Computed values

CaBa$_3$Si$_2$ [Ibam, #72], silicon self-interstitial / r2SCAN with HSE06 band edges (remark: further charges may be stable) / unpaired-electron count n$_{unp}$ at a net charge of +1 1 / unpaired-electron count n$_{unp}$ at a net charge of -1 1
antiperovskite tetrairon nitride, (100)-oriented surface, terminated by 2 Fe over Fe$_2$N / r2SCAN / work function 4.2 eV
GdTiO3 [Pnma], (001) surface, ending in 2 O over O / r2SCAN / surface energy 1.4 J/m2
RbCs$_2$Ge$_2$Br$_7$ [C2/m, #12], germanium self-interstitial, at the chemical potentials of the host's decomposition phases / r2SCAN+rVV10 with HSE06 band edges (remark: further charges may be stable) / E$_{form}$ at the VBM (q = +2) 0.85 eV / E$_{form}$ at the VBM (q = +1) 1.50 eV / E$_{form}$ at the VBM (q = 0) 2.26 eV
Sr2Ir3CuGa4 [P-4m2], (112) surface, ending in IrGa over Sr2IrCuGa2 / r2SCAN / work function 3.7 eV
calcium diazenide (CaN$_2$) [I4/mmm, #139], (110)-oriented surface, terminated by CaN$_2$ over CaN$_2$ / r2SCAN / surface relaxation Δz of the outer Ca atoms (relative to the slab center, outward positive) -0.10 Å / surface relaxation Δz of the outer N atoms (relative to the slab center, outward positive) 0.02 Å
PdZnSr$_3$O$_6$ [R$\bar{3}$c, #167], oxygen self-interstitial / r2SCAN with HSE06 band edges / (0/+1) CTL above the VBM 0.94 eV / (0/+1) CTL below the CBM 2.89 eV / (-1/0) CTL above the VBM 2.63 eV / (-1/0) CTL below the CBM 1.20 eV / (-2/-1) CTL above the VBM 2.72 eV / (-2/-1) CTL below the CBM 1.10 eV
NiY$_2$BaO$_5$ [Immm, #71], (100)-oriented surface, terminated by NiY2BaO5 over NiY2BaO5 / r2SCAN+U / sphere-integrated magnetisation of the outermost nickel atoms 1.61 μ_B